DFT results

## InGaZnO4 (amorphous, low density, 4.75 g/cm³), O atom (bonded to 1 In, 1 Ga and 1 Zn; 3.74 Å from the defect) at interstitial H (charge -1; as H on metal; nearest metals In at 1.8 Å, Ga at 2.8 Å, In at 3.1 Å, In at 3.1 Å and Zn at 3.2 Å)
LAK on r2SCAN geometries results
remark: such values missed their lab check; a learned potential made the glass; usually not the lowest form at this charge
quadrupole coupling C_Q of ¹⁷O: 5.03 MHz